Calculated properties

Ba2ZrTiO6 (space group Fm-3m), vanadium atom occupying a Ti lattice site, 1 in every 4 substituted / DFT (PBEsol) / total spin moment per cell 1 μ_B / maximum atom-resolved spin moment 0.725 μ_B